| Compound | Symmetry | Case | Functional | Electron affinity [eV] |
|---|---|---|---|---|
| beta-Li2SO4 | P21/c | (100) surface, 8.1 Å film | LDA | 1.7 |
| LuTaO4 | Pc | (010) surface, 15.1 Å film | PBE+rVV10L | 3.6 |
| rhombohedral GeBiSbTe₄ | No. 160 | atomically thin sheet, 2 layers | LDA | 4.3 |
| BAlAsSb | R3m | (11-20) surface, 3.8 Å film | PBEsol | 4.1 |